{"formula": "HfTiSi2O8", "sg": "Immm", "xc": "PBE", "energy of mixing from TiSiO4 and HfSiO4 in the Cmmm structure [meV/atom]": 6.973}